Computed values

When the reaction Ru(Me-amd)2(CO)2* → Ru(CH3NC(CH3)NCH2)(Me-amd)(CO)2* + H* on Ru(0001) precovered with 5.0 O per nm² (1.59 nm² cell, Me-amd: N,N'-dimethylacetamidinate) is calculated with RPBE//rev-vdW-DF2 (remark: the reactant is unbound in this method, so this means little), the activation energy (E$_{a}$) relative to the adsorbed reactant state is 0.59 eV.
We ran RPBE//rev-vdW-DF2 on the reaction Si2H6* → 2 SiH3* on Rh(111) precovered with 2.5 Me-amd per nm² (1.57 nm² cell, Me-amd: N,N'-dimethylacetamidinate) (remark: it may split as it lands; the path may rise further; only an estimate, as no saddle converged; further bonds break past the saddle; the reactant is unbound in this method, so this means little) and found that its activation energy (E$_{a}$) relative to the adsorbed reactant state is 0.29 eV.
When H$_{2}$O* → OH* + H* on Ir(100) is calculated with RPBE//rev-vdW-DF2, the activation energy (E$_{a}$) relative to the adsorbed reactant state is 0.77 eV and the apparent activation barrier, referenced to the gas-phase reactant is 0.63 eV.